DFT results

formula; theory; remark; result
surface reaction CHCHO_ads → HCO_ads + CH_ads over Ru(10-11); harmonic transition-state theory on rev-vdW-DF2; this method missed its lab check on barriers; "200 °C forward rate constant, log10(k/s⁻¹) 7.3; 300 °C forward rate constant, log10(k/s⁻¹) 8.4; 400 °C forward rate constant, log10(k/s⁻¹) 9.2; 300 °C reverse rate constant per site at unit coverages, log10(k/s⁻¹) -0.3"
*SiH3OH → *SiH2OH + *H over Mo(321); harmonic transition-state theory on rev-vdW-DF2; "this method missed its lab check on barriers; it probably has a faster way to split"; "200 °C forward rate constant, log10(k/s⁻¹) 13.0; 300 °C forward rate constant, log10(k/s⁻¹) 13.1; 400 °C forward rate constant, log10(k/s⁻¹) 13.1; 300 °C reverse rate constant per site at unit coverages, log10(k/s⁻¹) 3.1; log10 of the reactive sticking coefficient at 300 °C 0.0"